Calculated properties

Q: What does PBEsol barriers and modes in the five-frequency model give for Sb in Cu at 380 °C and −1.5 GPa (remark: positive pressure is hydrostatic tension)?
A: The solute diffusion coefficient as log₁₀ D (D in cm²/s) is -15.86.